First-principles data

Task: estimate the r2SCAN+rVV10 result for Ca6S5 [C2/m].
Answer: d_NN(Ca–S) 2.83 Å

Q: What does r²SCAN give for CuAgZnAl [P4mm, #99]?
A: The d_NN(Cu–Al) is 2.54 Å, the d_NN(Cu–Zn) is 2.54 Å and the d_NN(Ag–Zn) is 2.75 Å.

Task: estimate the r²SCAN result for YbPS3 [P21/c, #14].
Answer: d_NN(P–S) 2.02 Å and d_NN(Yb–S) 2.84 Å

Task: estimate the r2SCAN+rVV10 result for CeCu3Cl8 [C2/m].
Answer: d_NN(Cu–Cl) 2.32 Å and d_NN(Ce–Cl) 2.66 Å